Computed values

## Ta transport along the Σ9 (221) symmetric [11̄0]-tilt grain boundary in face-centered cubic Rh
r2SCAN results
remark: this method missed its lab check
diffusion barrier of the Ta_RhV_Rh pair along [11̄0]: 1.25 eV
diffusion barrier of the Ta_RhV_Rh pair along [114̄]: 1.34 eV
Ta interstitial/interstitialcy migration energy, [11̄0] direction: 1.10 eV
Ta interstitial/interstitialcy migration energy, [114̄] direction: 1.54 eV